Q: What does ωB97M-V/SMD//B3LYP-D4 with no outer waters give for the [Mg(NH2OH)(OH)(H2O)4]⁺ cation in water (octahedral, singlet, ligand bound by 1 amine N, protonated at O on N; ligand, in any protonation state: hydroxylamine)?
A: The Mg–N(amine) Wiberg bond index is 0.10, the Mg–hydroxido Wiberg BO is 0.13, the Mg–Ow Wiberg bond index (min) is 0.08 and the maximum Mg–OH₂ Wiberg bond index is 0.09.